DFT results

| crystal | symmetry | system | functional | ⟨d$_{NN}$⟩ [Å] | height difference between the highest and lowest nuclei in the film [Å] | shortest interatomic distance d$_{min}$ [Å] |
|---|---|---|---|---|---|---|
| Al2PAs | R3m | (11-20) surface, 3.9 Å film | DFT-PBEsol | 2.332 | 2.562 | 2.298 |